Computed values

Q: What does B3LYP-D3(BJ) give for SnMe(NMe2)2(N1CCC1), 200 °C?
A: The TS energy on the oxide surface is -0.63 eV and the oxide-surface reaction energy is -0.78 eV.

Q: What does DFT-r2SCAN give for Ca$_{8}$H [Fm$\bar{3}$m]?
A: The E$_{f}$ is -0.07 eV atom⁻¹.

Q: What does DFT-r2SCAN give for brucite magnesium hydroxide?
A: The theoretical E$_{g}$^dir is 5.20 eV.

Q: What does DFT-HSE06 give for CaLu2O4 [Pnma]?
A: The theoretical band gap is 5.32 eV.

Q: What does DFT-r2SCAN give for Sc$_{2}$Zr$_{3}$Pt$_{3}$ [P6$_{3}$/mcm]?
A: The volume is 19.5 Å³ per atom.

Task: estimate the DFT-PBE result for Ba2Ir [P42/mnm].
Answer: maximum atomic magnetic moment μ$_{max}$ 0.04 Bohr magnetons, magnetisation μ$_{0M}$ 0.05 T, Fermi-level spin polarization magnitude 21 % and energy gain of the FM state over the most stable alternative spin configuration 9 meV per magnetic atom

Task: estimate the DFT-HSE06 result for Tl$_{2}$SnO$_{3}$ [Cmcm].
Answer: theoretical E$_{g}$^dir 1.89 eV and theoretical band gap in the presence of spin-orbit coupling 1.72 eV

Q: What does PBE give for Rh-covered Ru(0001) strained by −1% at a temperature of 200 °C and a pressure of 10 Pa?
A: The minimum exchange energy with the second layer is 0.33 eV, the forward barrier of the O + H step is 1.13 eV, the energy barrier for the OH + H reaction is 0.76 eV and the log₁₀(t$_{clean}$/s) is -0.77.